DFT results

At the LAK on r²SCAN geometries level, an O atom (of a hydroxyl; neighbours Zn at 1.89 Å (which has 4 O), Zn at 1.98 Å (4 O); H at 0.970 Å; 0.97 Å from the defect) at interstitial H (charge -1; as a hydroxyl; nearest metals Zn at 2.4 Å, Zn at 2.4 Å, Zn at 2.6 Å, Zn at 2.7 Å and Zn at 3.2 Å) in amorphous Ga-Zn oxide (Ga:Zn = 1:1) (remark: such values missed their lab check; a learned potential made the glass; metals trap two of the electrons; includes a lasting rearrangement of the glass; the sign means little, as η is near 1) shows a ¹⁷O NMR quadrupolar coupling parameter C_Q of -6.48 MHz and a η_Q of 0.89.